Compound; Space group; System; Functional; Remark; Result
Mg3PuN4; P2/c; -; r²SCAN; -; "modulus of rigidity (G) 79 GPa; Young's modulus 202 GPa"
La8O26Si5Sr2Ti; P1, #1; -; r²SCAN; -; "modulus of rigidity (G) 53 GPa; Young's modulus 139 GPa"
IrLaNi; Imma, #74; -; r²SCAN; -; net spin moment 0.0 Bohr magnetons per atom
pyrochlore O7Sm2Ti2; -; (110) facet; r2SCAN+rVV10; 4f levels left out; "CBM depth below vacuum (semi-local functional) 2.95 eV; E_vac − E_VBM (semilocal DFT) 6.26 eV"
CO3Ti3; P2_1/m, #11; -; r²SCAN; -; "modulus of rigidity (G) 113 GPa; Young's modulus 277 GPa"
NbTa2W8; C2/m, #12; -; r²SCAN; -; "elongation of the equilibrium crystal habit 1.01; flatness of the equilibrium crystal shape 1.01; percentage area of the main crystallographic form in the equilibrium habit 25.4 %; weighted surface energy of the Wulff shape 3.38 J/m²; 5 nm particle formation energy 0.370 eV per atom; Wadell sphericity of the Wulff polyhedron 0.94"
MnSiSm; P4/nmm, #129; -; r²SCAN; -; "mass density 6.38 g/cm^3; E_compound − E_competing phases -56 meV/atom; density of states at the Fermi level 0.27 per eV per atom"
antiperovskite Co3NPd; -; -; r²SCAN; -; V/N 11 Å3/atom
O4SnZn2; R-3, #148; -; HSE; -; "theoretical smallest direct gap 2.86 eV; theoretical band gap with SOC 2.86 eV"
Mg4Se5Zn; P3m1, #156; -; an optimally tuned hybrid (PBE-based); -; "tuned short-range Fock exchange fraction α 38.9 %; spread of the WF selected for tuning 2.38 Å²"
Ta3Te4; P6_3/m, #176; -; r2SCAN+rVV10; -; "mass density 9.73 g/cm^3; E_compound − E_competing phases 54 meV/atom; cohesion energy 5.35 eV per atom; density of states at the Fermi level 0.41 per eV per atom"
Mg2PdSc2; I4/mmm, #139; (001) facet; r²SCAN; -; specific surface energy 0.8 J/m²
MoRh5Ti6; Cmmm, #65; (010) facet; r²SCAN; -; workfunction 4.5 eV
Al4HfTi2; I4/mmm, #139; -; r²SCAN; the magnetic order is undecided; "largest atomic magnetic moment 0.34 μB; magnetisation μ0M 0.00 T; Fermi-level spin polarization magnitude 0.00 %; ferromagnetic stabilization energy relative to the lowest competing magnetic order -1 meV per magnetic atom"
AlLi6; R-3m, #166; -; r²SCAN; -; net spin moment 0.0 Bohr magnetons per atom
Hf2LiN3; Immm, #71; (105) facet; r²SCAN; -; specific surface energy 1.6 J/m²